Simulation summary

Task: estimate the r2SCAN meta-GGA result for wurtz-stannite Cu2CdSiS4 (at a temperature of 300 K).
Answer: lattice component of thermal conductivity (κl) 3.8 W m⁻¹ K⁻¹, lattice thermal conductivity without isotope scattering 3.9 W m⁻¹ K⁻¹, κ_lat (grain size 100 nm) 1.7 W m⁻¹ K⁻¹, lattice heat diffusivity 2.0 mm²/s, constant-volume heat capacity 1.92 MJ/(m³ K) and anharmonic linewidth/frequency (heat-capacity-weighted, %) 3.0

Q: What does r2SCAN meta-GGA give for Al5As3S3 (Pmm2) (at 600 K)?
A: The lattice component of thermal conductivity (κl) is 9.4 W m⁻¹ K⁻¹, the lattice thermal conductivity without isotope scattering is 9.4 W m⁻¹ K⁻¹, the κ_lat (grain size 100 nm) is 5.1 W m⁻¹ K⁻¹, the lattice heat diffusivity is 5.4 mm²/s, the constant-volume heat capacity is 1.74 MJ/(m³ K) and the anharmonic linewidth/frequency (heat-capacity-weighted, %) is 1.5.

Q: What does r2SCAN meta-GGA give for MgNb2O6 (P21/c) (at 300 K)?
A: The lattice component of thermal conductivity (κl) is 4.9 W m⁻¹ K⁻¹, the lattice thermal conductivity without isotope scattering is 4.9 W m⁻¹ K⁻¹, the κ_lat (grain size 100 nm) is 3.7 W m⁻¹ K⁻¹, the lattice heat diffusivity is 1.9 mm²/s, the constant-volume heat capacity is 2.56 MJ/(m³ K) and the anharmonic linewidth/frequency (heat-capacity-weighted, %) is 2.6.

Task: estimate the r2SCAN meta-GGA result for cotunnite-type CaH2 (Pnma) (at 600 K).
Answer: lattice component of thermal conductivity (κl) 5.0 W m⁻¹ K⁻¹, lattice thermal conductivity without isotope scattering 5.1 W m⁻¹ K⁻¹, κ_lat (grain size 100 nm) 4.4 W m⁻¹ K⁻¹, lattice heat diffusivity 1.8 mm²/s, constant-volume heat capacity 2.78 MJ/(m³ K) and anharmonic linewidth/frequency (heat-capacity-weighted, %) 6.1